Calculated properties

Task: estimate the DFT (r2SCAN) result for monoclinic In5BAs6 in Pm, monoclinic (-1% biaxial strain in the (001) plane).
Answer: lattice parameter along the a axis 7.174 Å, unit-cell edge length b 4.128 Å, unit cell dimension c 10.29 Å, crystal density 5.639 g/cm3, mean nearest-neighbour distance 2.443 Å and shortest In–X distance (X in the first shell) 2.557 Å

Q: What does DFT (r2SCAN) give for Sr2LuSbO6 in C2/m?
A: The lattice parameter along the a axis is 10.00 Å, the unit-cell edge length b is 5.798 Å, the unit cell dimension c is 5.836 Å, the crystal density is 6.823 g/cm3, the mean nearest-neighbour distance is 2.115 Å and the conventional unit-cell parameter β is 125.2 °.
In experiments on Sr2LuSbO6 (cubic, Fm-3m), the density is 6.9 g/cm³.

Task: estimate the hybrid DFT (HSE06) result for tetragonal CaO2 (calcium dioxide) in I4/mmm, tetragonal (at 4 GPa).
Answer: lattice parameter along the a axis 3.257 Å, unit cell dimension c 6.578 Å, crystal density 3.429 g/cm3, mean nearest-neighbour distance 1.789 Å, shortest Ca–X distance (X in the first shell) 2.418 Å and maximum first-shell Ca–neighbour separation r_max 2.552 Å
When CaO2 (C11, I4/mmm) at ambient pressure is measured, a = 3.55, c = 5.92 Å. When CaO2 (I4/mmm) at ambient pressure is measured, the density is 3.23 g/cm³.

Q: What does DFT (r2SCAN) give for orthorhombic Ti2PdAuGa4 in Amm2, orthorhombic?
A: The lattice parameter along the a axis is 6.413 Å, the unit-cell edge length b is 3.936 Å, the unit cell dimension c is 10.22 Å, the crystal density is 8.727 g/cm3 and the mean nearest-neighbour distance is 2.556 Å.

Task: estimate the DFT-PBEsol result for hexagonal CePt2Zn3 in P6/mmm, hexagonal.
Answer: lattice parameter along the a axis 5.263 Å, unit cell dimension c 4.280 Å, crystal density 11.75 g/cm3 and mean nearest-neighbour distance 2.694 Å

Task: estimate the DFT-PBEsol result for TaFe6Ga in P4/mmm (-3% uniaxial strain along [001]).
Answer: lattice parameter along the a axis 3.594 Å, unit cell dimension c 7.364 Å, crystal density 10.23 g/cm3, mean nearest-neighbour distance 2.516 Å, shortest Ta–X distance (X in the first shell) 2.541 Å and maximum first-shell Ta–neighbour separation r_max 2.639 Å

Task: estimate the DFT-PBEsol result for Co2NiAl3 in P4/mmm.
Answer: lattice parameter along the a axis 2.812 Å, unit cell dimension c 8.674 Å, crystal density 6.236 g/cm3 and mean nearest-neighbour distance 2.452 Å

Q: What does DFT (r2SCAN) give for tetragonal AgAuCu2In8 in I4/mmm, tetragonal (remark: doubtful: the k-mesh, or the interpolation on it, may be too coarse)?
A: The lattice parameter along the a axis is 6.385 Å and the unit cell dimension c is 13.11 Å.